Calculated properties

- Sc3AuAl3Ge2 (P-62m): DFT (r2SCAN) bulk resistivity times mean free path along the axis where the product is largest 37.9 ×10⁻¹⁶ Ω m²